{"compound": "CsVS3", "system": "(100) slab, about 10 Å thick (on the ordered crystal's own axes)", "method": "DFT (LDA)", "remark": "doubtful", "ionization potential (IP) [eV]": 4.5}
{"compound": "VNCl4", "space_group": "P-1", "system": "C dopant on a N site (C_N), 1 in 6", "method": "r2SCAN+D3(BJ)", "net spin magnetization integrated over the cell [μB]": 1}
{"compound": "K4OBr2", "space_group": "I4/mmm", "system": "(100) surface, 12.8 Å film", "method": "r2SCAN+D4", "γ_surf [J/m^2]": 0.2}
{"compound": "YAuSi", "space_group": "P-6m2", "system": "neutral Si vacancy defect (Vac_Si), 36-atom cell", "method": "DFT-PBEsol", "remark": "doubtful: it relaxed to a cell whose proportions differ from the given one's by over 8%", "electronic density of states near the Fermi level (within about 0.4 eV) [states/eV per atom]": 0.512}